AuScSe2 [No. 156] by PET-MAD-S 1.6 (machine-learned potential) → bulk elastic modulus 29 GPa
ZrN [No. 194], under uniaxial strain of +1% in the [0001] direction by r²SCAN (remark: doubtful) → average Fermi velocity 4.628 10⁵ m/s
novgorodovaite (CaCH2O3Cl) by SevenNet-0 (machine-learned potential) → formation energy from the elements -1.74 eV/atom
WMoO6 [Cmm2], +2% uniaxial strain along [100] by PBE (remark: doubtful) → hole eff. mass (directional harmonic avg.) 1.927 m_e
YTaO4 [P-4m2] by GW (G₀W₀@PBE) → calculated E_gap 3.84 eV; vs measured: YTaO4 (phase not stated): optical gap = 5.0 eV (luminescence excitation spectrum)
ordered Zr0.5Hf0.5Ge [No. 71] by PBE → volume 19.2 A^3/atom
GeSi2 [No. 74], at a pressure of 6 GPa by LDA (remark: without LO-TO splitting) → highest Γ-point phonon frequency 539 1/cm
MnFePtNi5 [No. 47] by MACE-MPA-0 (machine-learned potential) → volume 12.0 A^3/atom
LiInSe2 [No. 33], -2% (010) biaxial strain by CHGNet 0.3.0 (machine-learned potential) → volume 27.0 A^3/atom
Cd2SeS, sheet by LDA → average nearest-neighbor distance 2.634 angstrom, vertical height h between the lowest and highest atoms 3.452 angstrom, a-axis length 5.259 angstrom, lattice constant b 5.301 angstrom, average Cd-site bond length (5 nearest neighbors) 2.680 angstrom
ordered InP0.8Sb0.1As0.1 [No. 6] by PET-MAD-S 1.6+D3(BJ) (machine-learned potential) → polycrystalline shear modulus in the Voigt-Reuss-Hill approximation 27.69 GPa, E_Hill 72.45 GPa, Poisson's ratio (Hill) 0.308, Vickers hardness predicted by an empirical model 4.181 GPa, longitudinal wave speed c_L in a polycrystal 4.468 km/s, S-wave velocity of the polycrystalline material 2.352 km/s
SbBPAs [R3m] by r²SCAN → electronic density of states at the Fermi level N(E_F) 0.156 states/eV per atom, average Fermi velocity 5.412 10⁵ m/s